Simulation summary

According to r2SCAN, with the LDA for the positron, Rb2NaCeF6 (space group Fm-3m) has a lifetime of delocalized positrons in the perfect lattice of 193 ps.
At the r2SCAN, with the LDA for the positron level, O4SiV2 (space group No. 227) shows a lifetime of delocalized positrons in the perfect lattice of 131 ps.